Computed values

stibnite Sb2S3 [Pnma], Pb substituting for Sb (3-fold site), 1 in 16 by vdW-DF3-opt1 (remark: doubtful: it includes the strain energy of another functional's geometry) => ΔE_sub 0.3 eV
CrN6Ti5 [#12], Hf substituting for Ti (Hf_Ti) (site 3 of 3), 1 of 15 replaced by PET-OMat-S (machine-learned potential) (remark: not the ground state) => ΔE_sub 0.0 eV
CGa2Nb3 [#213], W substituting for Nb (W_Nb), 1 of 12 replaced by SCAN+rVV10 (remark: doubtful: it includes the strain energy of another functional's geometry) => ΔE_sub 1.3 eV
Cd5S3Te3Zn [#8], Ga substituting for Cd (Ga_Cd) (site 2 of 5), 1 of 15 replaced by rev-vdW-DF2 (remark: doubtful: it includes the strain energy of another functional's geometry) => ΔE_sub 0.8 eV
Al5As6In [#5], Mg substituting for In (Mg_In), 1 of 4 replaced by PBEsol+D3 (remark: doubtful: it includes the strain energy of another functional's geometry) => ΔE_sub 0.2 eV
InGaAlAs3 [C2], Sb substituting for As (next to 1 Al, 1 Ga and 2 In), 1 in 18 by DFT (PBEsol) => ΔE_sub 0.6 eV
S6SnZr2 [#164], Se substituting for S (Se_S) (site 3 of 3), 1 of 24 replaced by r2SCAN meta-GGA (remark: doubtful: it includes the strain energy of another functional's geometry) => ΔE_sub 0.4 eV
o-MAX AlC2Mo2Ti, Re substituting for Mo (Re_Mo), 1 of 16 replaced by r2SCAN+SOC (remark: doubtful: it includes the strain energy of another functional's geometry) => ΔE_sub 0.5 eV